Calculated properties

We ran hybrid DFT (HSE06) on AgHfZn2 (Immm) and found that its calculated band gap is 0.00 eV.
We ran SevenNet-0 (machine-learned potential) on Au8CuMn3 (C2/m) and found that its K0 is 108 GPa.
When Al3Ga3P4As2 (P3m1) is calculated with DFT (r2SCAN), the formation energy from the elements is -0.59 eV/atom.
We ran DFT-PBEsol on Al2BGaN4 (I-4) (remark: without LO-TO splitting) and found that its ω_max(Γ) is 787 cm^-1.
We ran hybrid DFT (HSE06) on Pd4S (P-421c) (+3.6% [100] uniaxial strain) and found that its volume per atom is 15.0 Å³ per atom.
We ran LAK on AlInP2 (I-42d) ((001) plane strained biaxially by +3%, remaining dimensions unchanged) and found that its E(ε) − E(0) is 22.05 meV atom⁻¹ and its direction-averaged in-plane stress σip (positive for tension) is 4.800 GPa.
We ran rSCAN on LaRu (P63/mmc) and found that its volume per atom is 25.4 Å³ per atom.
We ran HSE06+D3(BJ) on GaIn3Se4 (R3m) and found that its c13 is 15.21 GPa, its c33 is 44.47 GPa, its c44 is 13.21 GPa and its Poisson's ratio from the Hill-averaged bulk and shear moduli is 0.259.
When Bi2GdLaY2 (C2/m) is calculated with SevenNet-0 (machine-learned potential), the volume per atom is 30.8 Å³ per atom.
We ran PET-OMat-S (machine-learned potential) on MnNi (Pmma) (at the lattice parameters of MnPt) (remark: doubtful: it relaxed to a cell whose proportions differ from the given one's by over 8%) and found that its highest zone-center phonon frequency of the computed cell is 185.8 cm^-1.
When Cu3IrMg2 (R-3m) is calculated with r2SCAN+rVV10, the average DOS within approximately ±0.4 eV of the Fermi level is 0.418 states/eV per atom.
When Mo2Zr5 (I4/mmm) is calculated with DFT-PBEsol (remark: without LO-TO splitting), the ω_max(Γ) is 208 cm^-1.
When corundum-type Ga2O3 (uniaxially strained by +4.5% along [1-100], zero transverse strain) is calculated with DFT-PBEsol, the E(ε) − E(0) is 21.26 meV atom⁻¹ and the σ (uniaxial, tension positive) is 14.74 GPa.
When F6MgSn (C2/m) is calculated with hybrid DFT (HSE06), the calculated band gap is 7.63 eV.
We ran OFR2 on CdMg3Te4 (P-43m) (uniaxially strained by -1.5% along [111], zero transverse strain) and found that its E(ε) − E(0) is 1.696 meV atom⁻¹ and its σ (uniaxial, tension positive) is -0.979 GPa.
When Nb4Rh4Sn3Sb (P-43m) (-0.5% biaxial strain in the (111) plane) is calculated with DFT (r2SCAN), the lattice constant a is 6.158 angstrom, the density is 8.968 g/cm^3, the average nearest-neighbor distance is 2.656 angstrom, the shortest Sn–neighbor distance in the first coordination shell is 2.673 angstrom, the longest Sn–neighbour distance in the first coordination sphere is 2.680 angstrom and the lattice strain perpendicular to the (111) planes is 0.492 %.